DFT results

| Formula | System | Method | Distance between the C-W neighbours that the load stretches most (at 0% strain) [Å] | Largest interstitial hole radius at 0% strain, measured to the nearest atom centre [Å] |
|---|---|---|---|---|
| interstitially segregated C at the Σ3 (111)[1-10] STGB in bcc W | coverage of 1 C per 0.17 nm² of grain boundary, loaded in tension perpendicular to the boundary at 0 K without Poisson contraction, 30-site bicrystal supercell with a smallest lateral dimension of 4.5 Å and boundaries separated by 14 Å, strain referenced to the pristine bicrystal's length | r2SCAN | 2.14 | 1.9 |